We ran r2SCAN on the (100) surface of EuFCl in P4/nmm (10.1 Å film) and found that its max. atomic spin moment m_s is 6.859 μB. When Cu2CoSnSe4 in I-42m is calculated with r2SCAN, the max. atomic spin moment m_s is 2.312 μB.